DFT results

LiNbO2 [P63/mmc]; PBEsol+DMFT; largest screened d-shell local moment in the paramagnetic phase: 0.033 μ_B; instantaneous d-shell moment (maximum over sites): 1.511 μ_B